Calculated properties

r²SCAN+rVV10 run on bare Co(0001), MoCl5 adsorbed on a full inhibitor layer of acetylacetone (enol) (bound by Hacac → C5H7O2* + ½ H2; 2.7 per nm²), less one molecule per cell,, 1.47 nm² cell (remark: the inhibitors move aside, over an unknown barrier) finished: nearest-neighbour distance from the molecule's Cl to surface Co = 2.35 angstrom, nearest-neighbour distance from the molecule's Mo to surface Co = 2.37 angstrom, precursor Mo height relative to the top of the undisturbed layer (highest heavy atom) = -1.0 angstrom, net molecular charge in the adsorbed state (Bader partitioning) = -1.63 e